Computed values

F-43m phase of GaSb with Ge-for-Sb substitution at 6.25% of the Sb positions (doping level 1.1×10²¹ cm⁻³), neutral dopants periodically arranged on sites of -43m symmetry, undoped lattice constants from r2SCAN+rVV10
functional: r2SCAN meta-GGA
remark: not checked against measurements
average distance from Ge to its nearest neighbors: 2.460 Å
off-centre displacement of germanium: 0.00 Å
average distance from the original host atom to its nearest neighbors before substitution: 2.643 Å